Simulation summary

formula & space group & system & method & mean outward displacement of first-shell atoms from the defect site [angstrom] & displacement d$_{max}$ of the most displaced host atom [angstrom] \\
\hline
CaMg$_{2}$ & P6$_{3}$/mmc & V$_{Ca}^{0}$, 36 atoms/cell & r²SCAN & 0.009 & 0.127 \\
Ta & Im-3m & neutral Ta vacancy, 32-atom cell & r²SCAN & -0.160 & 0.160 \\